Task: estimate the r²SCAN+SOC result for Sb substituting for Bi (8-fold site) in CaCuBi2 (space group P4/nmm) (1 in 16) (remark: doubtful).
Answer: D(E) averaged from about 0.4 eV below to about 0.4 eV above EF 0.408 states/eV per atom

Q: What does PBEsol give for a neutral Te-on-P antisite in CoPTe (space group Pmn21) (24-atom cell)?
A: The D(E) averaged from about 0.4 eV below to about 0.4 eV above EF is 0.372 states/eV per atom.

Task: estimate the PBEsol result for a neutral Al interstitial in Ir2CoAl4 (space group R-3m) (28-atom cell).
Answer: D(E) averaged from about 0.4 eV below to about 0.4 eV above EF 0.441 states/eV per atom

Task: estimate the rVV10 result for 1T-VS2.
Answer: D(E) averaged from about 0.4 eV below to about 0.4 eV above EF 0.631 states/eV per atom, degree of spin polarisation around EF 9.85 % and maximum local spin moment 0.561 μ_B

Q: What does HSE06 give for neutral antisite Ir on the Sc sublattice (Ir_Sc) (next to 4 Ir, 4 Pd and 6 Sc) in Pd3IrSc4 (space group P4/mmm, no. 123) (cell size N_atoms = 32)?
A: The D(E) averaged from about 0.4 eV below to about 0.4 eV above EF is 0.461 states/eV per atom.

Task: estimate the r2SCAN result for 2H-NbS2 (space group P6_3/mmc, no. 194).
Answer: D(E) averaged from about 0.4 eV below to about 0.4 eV above EF 0.686 states/eV per atom

Task: estimate the PBEsol result for a neutral Li self-interstitial (Li_i) in Ru2Ba3LiO9 (space group P-3m1, no. 164) (cell size N_atoms = 30).
Answer: D(E) averaged from about 0.4 eV below to about 0.4 eV above EF 0.556 states/eV per atom

Task: estimate the HSE12 result for a neutral Mo monovacancy (V_Mo) in MoNb3 (space group P4/mmm, no. 123) (cell size N_atoms = 32).
Answer: D(E) averaged from about 0.4 eV below to about 0.4 eV above EF 0.879 states/eV per atom